Simulation summary

Calculations on BaGeOF4 (Pbcm) (at 600 K) with r2SCAN yield an upper cut-off frequency enclosing 50% of the integrated spectral thermal conductivity κ(ω) of 55 cm-1 and an upper cut-off frequency enclosing 90% of the integrated spectral thermal conductivity κ(ω) of 437 cm-1.